We ran r2SCAN on HP3-silicon(IV) sulfide (110) (top layer S, then Si, from the bulk band edges) and found that its EA is 4.1 eV.
We ran HSE06 on the (110) surface of LiAsO3 (C2/c) (ending in O (out of AsO2) over AsO (out of AsO2) and O, from the bulk band edges) and found that its EA is 5.7 eV.